Calculated properties

Q: What does PET-OMat-S (machine-learned potential) give for CoWAs<sub>2</sub> in P6<sub>3</sub>/mmc, #194 (remark: without LO-TO splitting)?
A: The top optical phonon is 257 cm⁻¹.

Task: estimate the GGA-PBEsol result for Na<sub>3</sub>ClBr<sub>2</sub> in P-3m1, #164 (remark: without LO-TO splitting).
Answer: top optical phonon 213 cm⁻¹

Q: What does GGA-PBEsol give for CaAsO<sub>3</sub> in R-3, #148 (remark: without LO-TO splitting)?
A: The top optical phonon is 633 cm⁻¹.

Task: estimate the PET-OMAD-S (machine-learned potential) result for YZrPt<sub>2</sub> in P4/mmm, #123 (remark: without LO-TO splitting).
Answer: top optical phonon 209 cm⁻¹